Calculated properties

compound  space group  system  theory  remark  result
barite-type potassium fluoroborate  -  (100) face, 4.3 Å film  PET-MAD-S 1.6+D3(BJ) (machine-learned potential)  -  surface energy 0.27 J/m^2
tetragonal BaLaBi  I4/mmm  (100) face, 7.4 Å film  PBEsol  -  surface energy 0.66 J/m^2
monoclinic ScGa3Al3N7  Cm  substitutional S on the N site (site 3 of 7), 1 in 21  r2SCAN+D3(BJ)  doubtful: it includes the strain energy of another functional's geometry  substitution energy E_sub 2.39 eV
triclinic ordered Mg0.125Zn0.875S0.5Se0.5  P1  substitutional Cu on the Zn site (site 2 of 7), 1 in 14  PBEsol  -  calculated widest DOS gap near the Fermi level EF 1.314 eV; calculated occupied-unoccupied gap 0.000 eV
orthorhombic KNaPdS2  Cmc21  (010) face, 5.5 Å film  HSE06  -  nearest-neighbor distance averaged over all atoms 2.610 angstrom; slab thickness between the outermost nuclei 5.244 angstrom; minimum atomic pair distance r_min 2.362 angstrom
tetragonal iridium dioxide  P42/mnm  substitutional Se on the Ir site, 12.5% Se  r²SCAN  -  a 4.509 angstrom; c-axis lattice parameter 3.162 angstrom; mean dopant-site bond length (CN = 6) 2.012 angstrom; relative variation of the volume per atom 0.970 %
cubic LaIrGe  P213  -  PET-MAD-S 1.6 (machine-learned potential)  -  ΔEf -0.92 eV atom⁻¹
orthorhombic Ni3PtAg5  Imm2  -  PBEsol  -  ΔEf 0.14 eV atom⁻¹